Simulation summary

We ran DFT-r2SCAN on Tl4Os7Pr23 (P63mc) and found that its volume is 29.5 Å³/atom.

We ran r2SCAN+U on CrMoF6 (R-3) and found that its magnetic moment is 0.00 μB/atom.

When CuAu-I AlGaAs2 (carriers: electrons, per-atom: 0.05) is calculated with DFT-r2SCAN, the superconducting temperature with 0.05 electrons per atom in r2SCAN is 0.0 K, the superconducting temperature by anisotropic theory with 0.05 electrons per atom in r2SCAN is 0.0 K, the electron-phonon coupling λ with 0.05 electrons per atom in r2SCAN is 0.29 and the logarithmic mean energy of the phonons that couple with 0.05 electrons per atom in r2SCAN is 15.6 meV.

We ran r2SCAN, from the optical spectrum on GaBiY2O5 (P-6m2) and found that its plasma energy of the free electrons is 4.08 eV.